{"formula": "AlInGa2S4Se2", "sg": "No. 1", "xc": "vdW-DF2", "mixing energy relative to InGaS2Se and AlGaS2Se in the Cm structure [meV atom⁻¹]": -0.723}